Formula, Theory, Result
F–Si–O–Si(NH)–Br dimers at −1% strain, DFT-PBE, strain and crowding energy 0.95 eV per dimer; ionisation energy 5.52 eV
silicon dimer capped by H₃C (left) and F (right), DFT-PBE, strain and crowding energy 0.17 eV per dimer; ionisation energy 4.78 eV
NC-Si(NH)-Si-H dimer structure (ε = +1.5%), DFT-PBE, strain and crowding energy 1.10 eV per dimer
dimer configuration F-Si-NH-Si(O)(O)-F with −1% applied strain, DFT-PBE, strain and crowding energy 0.33 eV per dimer; ionisation energy 5.36 eV